Ti2TaC2Si (space group P63mc), +2.25% biaxial strain in the (0001) plane by MACE-MPA-0 (machine-learned potential) => atomic volume 12.5 A^3/atom
As3GaIn4Sb2 (space group Cm, monoclinic), biaxially strained by +1.6% in the (010) plane by PET-OMAD-S+D3(BJ) (machine-learned potential) => atomic volume 28.9 A^3/atom